Simulation summary

We ran rigid-ion Morse (force field) on ordered Sn0.5Ge0.5O2 (space group P2/c, monoclinic) and found that its mean atomic volume is 11 Å3/atom.